Calculated properties

La2Pd5Ge2 in P4/mmm, #123, neutral La vacancy (12-fold site), 36-atom supercell, referenced to the pure elements by BEEF-vdW (remark: doubtful: it includes the strain energy of another functional's geometry) => E_form 3.61 eV
La10Sn4O3 in I4/mmm, neutral La interstitial, 34-atom cell, from the pure elements by r²SCAN => E_form 0.56 eV
MoFeRh14 in P4/mmm by LDA => density of states N(E) averaged over approximately EF ± 0.4 eV 1.245 states/eV per atom, spin polarization near the Fermi level 2.88 %, maximum atom-resolved spin moment 2.815 μB
MgTiTa2O8 in C2, #5, Ti-site Bi, 1 out of 4 by r²SCAN => total spin moment ms of the cell 1 μB, maximum atom-resolved spin moment 0.162 μB